crystal	symmetry	theory	remark	alloy formation enthalpy from the Cmmm parent compounds Sc₄SbTe₃ and Sc₄BiTe₃ [meV/atom]
orthorhombic Sc₈BiSbTe₆	Immm	GAM	doubtful: it includes the strain energy of another functional's geometry	0.133